Calculated properties

the body-centered cubic W (110)/Bi2Al4O9 (010) contact was studied in r2SCAN+rVV10 with HSE06 band edges (remark: this method failed a lab check: a barrier's change between two metals on one substrate), where its electron Schottky barrier equals 2.16 eV and its hole Schottky barrier equals 1.70 eV.
Within r2SCAN+rVV10 with HSE06 band edges, the Gd2BiO2 (101)/CaMoO4 (001) contact (remark: this method failed a lab check: a barrier's change between two metals on one substrate; 4f levels left out) is found to have an electron Schottky barrier of 0.455 eV and a hole Schottky barrier of 4.36 eV.
Within r2SCAN+rVV10 with HSE06 band edges, the ScGe (010)/GdScO3 (100) contact, fit 3 (remark: this method failed a lab check: a barrier's change between two metals on one substrate; 4f levels left out) is found to have an electron Schottky barrier of 2.10 eV and a hole Schottky barrier of 4.18 eV.
Within r2SCAN+rVV10 with HSE06 band edges, the hexagonal YSi2 (11-20)/YPO4 (100) contact (remark: this method failed a lab check: a barrier's change between two metals on one substrate) is found to have an electron Schottky barrier of 2.90 eV and a hole Schottky barrier of 4.97 eV.
Cmcm CaAg(001) on I4/mmm Ba2ZrO4(001) was studied in r2SCAN+rVV10 with HSE06 band edges (remark: this method failed a lab check: a barrier's change between two metals on one substrate), where its electron Schottky barrier equals 0.384 eV and its hole Schottky barrier equals 4.23 eV.
Within r2SCAN+rVV10 with HSE06 band edges, the LaPt2 (100)/InP (100) contact (remark: this method failed a lab check: a barrier's change between two metals on one substrate) is found to have an electron Schottky barrier of 0.296 eV and a hole Schottky barrier of 1.09 eV.
Within r2SCAN+rVV10 with HSE06 band edges, the SrTl (100)/rhombohedral GeTe (11-20) contact (remark: this method failed a lab check: a barrier's change between two metals on one substrate) is found to have an electron Schottky barrier of 0.457 eV.
the CoPt (001)/BaHfN2 (001) contact was studied in r2SCAN+rVV10 with HSE06 band edges (remark: this method failed a lab check: a barrier's change between two metals on one substrate), where its electron Schottky barrier equals 1.80 eV and its hole Schottky barrier equals 0.341 eV.
Within r2SCAN+rVV10 with HSE06 band edges, the TiSi (001)/CaMg2Bi2 (0001) contact (remark: this method failed a lab check: a barrier's change between two metals on one substrate) is found to have an electron Schottky barrier of 0.554 eV.
Within r2SCAN+rVV10 with HSE06 band edges, the Sr-terminated SrHfO3 (010) (orthorhombic perovskite type)/V (110) interface is found to have an electron Schottky barrier of 1.29 eV.
Within r2SCAN+rVV10 with HSE06 band edges, the Au (100)/BaSnO3 (100) contact (remark: this method failed a lab check: a barrier's change between two metals on one substrate) is found to have an electron Schottky barrier of 0.631 eV and a hole Schottky barrier of 1.95 eV.
a Ga contact on InAs (100) was studied in r2SCAN with HSE06 band edges (remark: this method failed a lab check: a barrier's change between two contacts on one III–V crystal; this method failed a lab check: a barrier's change between two nitrides or other such compounds on Si or Ge), where its electron Schottky barrier equals -0.308 eV and its hole Schottky barrier equals 0.557 eV.
Within r2SCAN+rVV10 with HSE06 band edges, the HfB2 (10-11)/rhombohedral Ga2O3 (0001) contact (remark: this method failed a lab check: a barrier's change between two metals on one substrate) is found to have an electron Schottky barrier of 0.819 eV and a hole Schottky barrier of 3.82 eV.
Fm-3m Au(111) on F-43m AlP(111)A was studied in r2SCAN+rVV10 with HSE06 band edges (remark: this method failed a lab check: a barrier's change between two metals on one substrate), where its electron Schottky barrier equals 1.09 eV and its hole Schottky barrier equals 1.18 eV.
the Co2MnSi (110)/ZnCN2 (110) contact was studied in r2SCAN+rVV10 with HSE06 band edges (remark: this method failed a lab check: a barrier's change between two metals on one substrate), where its electron Schottky barrier equals 2.78 eV and its hole Schottky barrier equals 2.14 eV.
the NbB2 (0001)/SnO (001) contact was studied in r2SCAN+rVV10 with HSE06 band edges (remark: this method failed a lab check: a barrier's change between two metals on one substrate), where its electron Schottky barrier equals 0.0604 eV and its hole Schottky barrier equals 0.182 eV.
In(101) on TiO2(110) (brookite structure) was studied in r2SCAN+rVV10 with HSE06 band edges, where its electron Schottky barrier equals 0.344 eV.
Within r2SCAN+rVV10 with HSE06 band edges, monolayer antimonene on an IrTe2 electrode (remark: this method failed a lab check: a barrier's change between two contacts, against spectra) is found to have an electron Schottky barrier of 0.942 eV and a hole Schottky barrier of 0.528 eV.
monolayer GaSe on an Ag (110) electrode was studied in r2SCAN+rVV10 with HSE06 band edges (remark: this method failed a lab check: a barrier's change between two contacts, against spectra), where its electron Schottky barrier equals 0.529 eV and its hole Schottky barrier equals 2.46 eV.
Pm-3m ScPt3(110) on C2 BaTi2O5(10-1) was studied in r2SCAN+rVV10 with HSE06 band edges (remark: this method failed a lab check: a barrier's change between two metals on one substrate), where its electron Schottky barrier equals 0.294 eV and its hole Schottky barrier equals 3.28 eV.
Im-3m Ta(100) on I-42d AgGaS2(110) was studied in r2SCAN+rVV10 with HSE06 band edges (remark: this method failed a lab check: a barrier's change between two metals on one substrate), where its electron Schottky barrier equals 0.646 eV and its hole Schottky barrier equals 1.63 eV.
Within r2SCAN+rVV10 with HSE06 band edges, monolayer antimonene on a VTe2 electrode (remark: this method failed a lab check: a barrier's change between two contacts, against spectra) is found to have an electron Schottky barrier of 1.24 eV and a hole Schottky barrier of 0.231 eV.
Within r2SCAN+rVV10 with HSE06 band edges, TiN(001) on In2O3(110) (bixbyite structure) is found to have an electron Schottky barrier of -0.519 eV.
Within r2SCAN+rVV10 with HSE06 band edges, the V8N (110)/PbZrO3 (001) contact (remark: this method failed a lab check: a barrier's change between two metals on one substrate) is found to have an electron Schottky barrier of 0.423 eV and a hole Schottky barrier of 3.11 eV.